NaCd<sub>4</sub>As<sub>3</sub> in R-3m, In<sub>Cd</sub> (4-fold site), sublattice concentration 1/16; r2SCAN; substitutional energy: 0.33 eV